Simulation summary

According to GLLB-SC, Ge₄S₂SeTe [Pm] (+2% biaxial strain in the (001) plane) has an electron band mass of 0.21 m_e.

According to GGA-PBEsol, ordered Mg₀.₄Zn₀.₆O [Imm2] (-0.75% biaxial strain in the (001) plane) has an electron band mass of 0.24 m_e.

At the PBE+U level, Li₈O₆Ti [R-3] (remark: doubtful) shows an electron band mass of 4.28 m_e.

According to LDA, ordered W₀.₅Mo₀.₅O₂ [P-3m1] has an electron band mass of 0.63 m_e.